## wurtzite AlN, Al-site Co (CoAl), charge -1, spin 3/2, about C3v symmetry, nucleus: Al with 4 N at 1.89 Å, 4.99 Å from the atom with the most spin
PBEsol on HSE06 geometries results
remark: the isotropic part lacks core polarization
isotropic ²⁷Al HFCC: 1.72 MHz
²⁷Al dipolar hyperfine coupling b (A<sub>∥</sub> = a<sub>iso</sub> + 2b): 0.29 MHz

## α-Al2O3 [R-3c], Mo on Al's site, charge 0, spin 3/2, about C3 symmetry, nucleus: Al with 6 O at 1.85 to 2.00 Å, 3.53 Å from the atom with the most spin, mean of 3 alike
HSE06 results
remark: the isotropic part lacks core polarization
isotropic ²⁷Al HFCC: 5.34 MHz
²⁷Al dipolar hyperfine coupling b (A<sub>∥</sub> = a<sub>iso</sub> + 2b): 0.71 MHz

## diamond (C), Al–vacancy defect pair (AlC–VC), charge -2, spin 1/2, about C2h symmetry, nucleus: Al with 6 C at 2.00 to 2.02 Å, part of the defect, 2.02 Å from the atom with the most spin
PBEsol on HSE06 geometries results
remark: not a gapped ground state in this method; the isotropic part lacks core polarization
isotropic ²⁷Al HFCC: -32.8 MHz
²⁷Al dipolar hyperfine coupling b (A<sub>∥</sub> = a<sub>iso</sub> + 2b): 1.05 MHz

## cubic Y<sub>2</sub>O<sub>3</sub>, Al–H defect pair (Al<sub>Y</sub>–H<sub>i</sub>), charge 0, spin 1/2, on the Y site with 6 O at a mean 2.28 Å, about C1 symmetry, nucleus: Al with 4 O at 1.85 to 1.89 Å, part of the defect, 4.0 Å from the atom with the most spin
HSE06 results
remark: this charge is never the stable one; the isotropic part lacks core polarization
isotropic ²⁷Al HFCC: -0.56 MHz
²⁷Al dipolar hyperfine coupling b (A<sub>∥</sub> = a<sub>iso</sub> + 2b): 0.34 MHz